PET-OMAD-S (machine-learned potential) gives the (11-20) surface plane of rhombohedral MgSnSSe (R3m, rhombohedral) (t_film = 7.8 Å) a surface energy σ of 0.4 J m-2.
PBE+D3 gives the (11-20) surface of LaAgO2 (R-3m) (5.7 Å film) (remark: doubtful: it includes the strain energy of another functional's geometry) a surface energy σ of 1.0 J m-2.